DFT results

Si2H6Zn (space group P21/c, no. 14) by r2SCAN+D3(BJ) → ⟨d⟩ from the Si site to its 3 NNs 1.495 Å